first transition state in the aqueous cleavage of the Al-O bond of Al(OH)2(H2O)-OSi(OH)3 (a cluster model of a silicate of Al) by HF2⁻, 3 further explicit waters, etchant at 1 mol/L, a path on which the metal first binds the new group; at this point: Al-F forms and H transfer
functional: ωB97M-V/SMD//B3LYP-D4
Wiberg bond order between the central Al and the leaving O: 0.58
central Al atomic charge (IAO): 1.52 e
IAO atomic charge on the departing O atom: -1.07 e
Wiberg index of the developing Al···F bond: 0.12

third transition state in the aqueous cleavage of the Al-O bond of Al(OH)2(H2O)-OSi(OH)3 (a cluster model of a silicate of Al) by acetic acid, 3 further explicit waters, etchant at 1 mol/L, a path on which the metal first binds the new group; at this point: Al-O breaks
functional: ωB97M-V/SMD//B3LYP-D4
Wiberg bond order between the central Al and the leaving O: 0.08
central Al atomic charge (IAO): 1.55 e
IAO atomic charge on the departing O atom: -0.90 e

second transition state in the aqueous cleavage of the Al-O bond of Al(OH)2(H2O)-OSi(OH)3 (a cluster model of a silicate of Al) by HF with H3O⁺, 3 further explicit waters, etchant at 1 mol/L, its parts already together, a path on which the metal first binds the new group; at this point: 2 H transfers
functional: ωB97M-V/SMD//B3LYP-D4
Wiberg bond order between the central Al and the leaving O: 0.39
central Al atomic charge (IAO): 1.49 e
IAO atomic charge on the departing O atom: -0.95 e

first transition state in the aqueous cleavage of the Al-O bond of AlF2(H2O)-OAl(OH)2(H2O) (a cluster model of Al2O3) by H2O2 (keeping its O-O bond), 3 further explicit waters, etchant at 1 mol/L, a path on which the metal first binds the new group; at this point: Al-O forms
functional: ωB97M-V/SMD//B3LYP-D4
Wiberg bond order between the central Al and the leaving O: 0.41
central Al atomic charge (IAO): 1.55 e
IAO atomic charge on the departing O atom: -0.92 e
Wiberg index of the developing Al···O bond: 0.12

TS2 structure on the Al–O cleavage pathway of Al(OH)₂(H₂O)-OAl(OH)₂(H₂O) (a molecular model of Al₂O₃) reacting with HCl in water, 3 further explicit waters, etchant at 1 mol/L, its parts already together, a path on which the metal first binds the new group; at this point: Al-O breaks
functional: ωB97M-V/SMD//B3LYP-D4
Wiberg bond order between the central Al and the leaving O: 0.10
central Al atomic charge (IAO): 1.35 e
IAO atomic charge on the departing O atom: -0.90 e

the first transition state in the aqueous cleavage of the Al-O bond of Al(OH)F(H2O)-OAl(OH)2(H2O) (a cluster model of Al2O3) by H2O2 (keeping its O-O bond), 3 further explicit waters, etchant at 1 mol/L, a path on which the metal first binds the new group; at this point: Al-O forms
functional: ωB97M-V/SMD//B3LYP-D4
Wiberg bond order between the central Al and the leaving O: 0.39
central Al atomic charge (IAO): 1.51 e
IAO atomic charge on the departing O atom: -0.89 e
Wiberg index of the developing Al···O bond: 0.14

intermediate in the aqueous cleavage of the Al-O bond of Al(OH)2(H2O)-OSi(OH)3 (a cluster model of a silicate of Al) by HBr, 3 further explicit waters, etchant at 1 mol/L, its parts already together, a path on which the metal first binds the new group; at this point: with the bond whole and a new group other than water on the metal
functional: ωB97M-V/SMD//B3LYP-D4
Wiberg bond order between the central Al and the leaving O: 0.33
central Al atomic charge (IAO): 1.37 e
IAO atomic charge on the departing O atom: -0.87 e
Al–Br Wiberg index for the newly created bond: 0.59